Calculated properties

Crystal & Case & Functional & Remark & Standard deviation of the complete electron paramagnetic resonance line shape from hyperfine coupling to indium, gallium and hydrogen nuclei [mT] & Standard deviation of the complete electron paramagnetic resonance line shape from hyperfine coupling to all indium, gallium and hydrogen nuclei but the single largest contributor [mT] & Spin participation number divided by the number of atoms in the cell (N ≈ 160) \\
\hline
amorphous Ga-Zn oxide (Ga:Zn = 1:1) & O vacancy (charge +1; the missing O was bonded to 2 Ga and 1 Zn; nearest metals Ga at 1.9 Å, Zn at 1.9 Å, Ga at 2.5 Å, Zn at 3.0 Å and Ga at 3.4 Å) & HSE06 on r2SCAN geometries & not checked against measurements; a learned potential made the glass; this form is never the stable one in HSE06 & 71.1 & 1.1 & 0.036 \\